formula & case & functional & remark & Bader atomic charge Q(Ne) [e] & max. atomic displ. (host atoms) [Å] & deformation energy of the glass [eV] & host distortion energy retained after the gas is removed [eV] \\
\hline
AlN (amorphous) & one Ne atom, at one cell's bottleneck, in a ring of 4 Al and 4 N atoms, centred 1.85 Å from the nearest atom of the undisturbed glass, closest contact Ne to Al 1.99 Å, at the transition state & r2SCAN+rVV10 & a learned potential made the glass; bonds of the glass change & -0.13 & 0.88 & 0.84 & 0.05 \\